DFT results

Crystal  Symmetry  Functional  Result
calcium selenide  P6₃/mmc  HSE06, on r2SCAN's cells  HSE06 hydrostatic gap deformation potential ∂Eg/∂ln V 1.35 eV; pressure coefficient of the HSE06 band gap -27.6 meV per GPa
VMnLa₂O₆  P2₁/c  r2SCAN+U  ΔHf -3.14 eV per atom
orthorhombic yttrium chromite  -  PBE+U  magnetization M 0.00 μB per atom
Ir₂Sc₂Lu₅S₂  Imm2  GGA-PBE  volume per atom 21.5 Å^3/atom
KTlCr2F6  I422  r2SCAN+U  volume per atom 15.0 Å^3/atom
TaAgLu₂O₆  R3  r2SCANh  calculated Eg 4.18 eV
rubidium barium phosphate  Pnma  HSEsol  volume per atom 15.7 Å^3/atom
RbBa2Br5  I4/mcm  GGA-PBE  crystal density 4.10 g/cm^3; energy above the lowest-energy combination of other phases 34 meV/atom; atomisation energy per atom 3.54 eV per atom